According to DFT-LDA, neutral $\mathrm{V_{Sb}}$ (next to 1 Al and 3 In) in InAl$_2$AsSb$_2$ (P1, no. 1) (48-site supercell) has a calculated gap between the highest occupied and lowest unoccupied levels of 0.000 eV.

According to r2SCAN meta-GGA, Mg$_4$GaSn$_3$ (P4/mmm, no. 123) (remark: doubtful) has a D(E) averaged from about 0.4 eV below to about 0.4 eV above E$_F$ of 0.413 states/eV per atom.

At the PBEsol+DMFT level, TaVMn$_2$Ir$_2$Al$_2$ (P$\bar{4}$m2, no. 115) shows a largest local d moment surviving at long times in the paramagnet of 0.089 Bohr magnetons and an instantaneous d-shell moment (maximum over sites) of 1.806 Bohr magnetons.

According to SevenNet-0 (machine-learned potential), a neutral S vacancy (next to 2 Cd and 2 Hg) in CdHg2S3 (I-4m2) (30-atom cell, from the pure elements) has a defect formation enthalpy ΔH$_f$ of 1.50 eV.

At the r2SCAN meta-GGA level, D03 Fe$_3$Ge(110) surface (8.0 Å slab) shows a D(E) averaged from about 0.2 eV below to about 0.2 eV above E$_F$ of 0.713 states/eV per atom, a spin polarization P close to the Fermi level of -45.20 % and a highest spin moment of any atom of 2.817 Bohr magnetons.

According to DFT (PBEsol), a (100) film of Rb3NiO2 (about 9 Å thick) (remark: doubtful) has a magnetic moment per atom of 0.17 μB/atom.

At the HSEsol level, the (110) surface of CrGeO4 (I41md) (6.6 Å film) shows a highest spin moment of any atom of 1.990 Bohr magnetons.

According to r²SCAN+D3(BJ), neutral $\mathrm{v_{S}}$ (next to 2 Sn and 1 V) in VSnS$_4$ (P2/c, no. 13) (24-site supercell) has an average displacement of first-nearest-neighbor atoms away from the defect site of 0.259 Å and a maximum atomic displacement in the host lattice of 0.313 Å.

According to r²SCAN+rVV10, PdPt$_5$B$_4$ (C2, no. 5) (remark: doubtful: it includes the strain energy of another functional's geometry) has an E$_f$ of -0.24 eV per atom.

At the DFT (PBEsol) level, ZrMn$_2$B$_2$(100) surface (I4/mmm, no. 139) (11.8 Å slab) shows a magnetic moment per atom of 0.51 μB/atom.

According to HSE06 hybrid DFT, Sn substituting for In in PdAu5In2 (Pbam) (1 in 8) has a D(E) averaged from about 0.4 eV below to about 0.4 eV above E$_F$ of 0.285 states/eV per atom.

According to DFT (PBEsol), AgBS$_2$ (C2/c, no. 15) has a shear sound speed (polycrystalline) of 2.029 km/s and a θ$_D$ from elastic constants of 251.6 K.

According to r2SCAN meta-GGA, Ba$_3$Au$_4$Cu$_2$(110) surface (C2/m, no. 12) (8.5 Å slab) has a surface energy γ of 0.72 J/m^2.

According to r2SCAN meta-GGA, a (100)-oriented film of BaAu$_4$As$_2$ (roughly 12 angstroms thick, using the ordered phase's crystallographic axes, outermost gold atoms replaced by copper) has a calculated band gap of 0.00 eV.

At the HSE06+D3 level, AlGeS$_3$ (P$\bar{3}$1m, no. 162) shows a median optical transition energy E$_{med}$ of 7.148 eV.

At the MACE-MPA-0 (machine-learned potential) level, Ni substituting for Ir in Ir3In7 (Im-3m) (1 in 12) shows a substitution energy E$_{sub}$ of 0.16 eV.